First-principles data

[r2SCAN+U] Rb2NaNpCl6 (space group P21/c): E_hull = 22 meV atom⁻¹, mass per unit volume = 3.43 g/cm³
[HSE06] RhPtSb (space group F-43m, cubic): calculated band gap Eg = 0.00 eV
[r2SCAN shifted to the HSE06 gap] K3Dy2YO6 (space group C2/m): n(589 nm, E ⊥ ab) = 1.78, n (E ∥ a, λ = 589 nm) = 1.85, refractive index at 589 nm for light polarized along b = 1.85
[r2SCAN] Sc2RhZn3 (space group R-3m, rhombohedral): real part of the dielectric constant at a wavelength of 633 nm = -4.1, dielectric loss factor ε″ at 633 nm wavelength = 18
[r2SCAN] Sr2Pt3GaAl4 (space group P-4m2, tetragonal): PDOS(EF) of strontium 4d orbitals per eV per atom of Sr = 0.53, PDOS(EF) of platinum 5d orbitals per eV per atom of Pt = 0.25, PDOS(EF) of gallium 4s orbitals per eV per atom of Ga = 0.045, PDOS(EF) of gallium 4p orbitals per eV per atom of Ga = 0.26, PDOS(EF) of aluminum 3p orbitals per eV per atom of Al = 0.52
[r2SCAN shifted to the HSE06 gap + SOC] Cs3Na2NpS6 (space group C2/m, monoclinic): calculated excess of the optical onset over the energy gap = 0.00 eV, direct absorption onset at α = 10 μm⁻¹ = 2.38 eV, direct optical absorption coefficient α at λ = 589 nm = 1.2 per μm, theoretical maximum power conversion efficiency of a 0.5 μm thick solar cell from direct absorption = 28.6 %
[r2SCAN] Ba2P6O17 (space group P2_1, monoclinic): shear modulus μ = 21.7 GPa, Young modulus = 53.5 GPa, Poisson's ratio σ = 0.23, mass per unit volume = 3.41 g/cm³, bulk modulus = 32.7 GPa, A^U = 0.49
[r2SCAN] V4SiC3 (space group P6_3/mmc, hexagonal): Drude plasma energy ħΩ_p = 3.71 eV, rms band velocity at the Fermi level = 2.71 ×10⁵ m/s, resistivity–mean free path product (ρλ) = 10.5 ×10⁻¹⁶ Ω m², minimum plasma frequency = 3.41 eV, ωp,max = 3.85 eV, electrical resistivity times electron mean free path (ρ·λ) for transport along the best axis = 9.53 ×10⁻¹⁶ Ω m²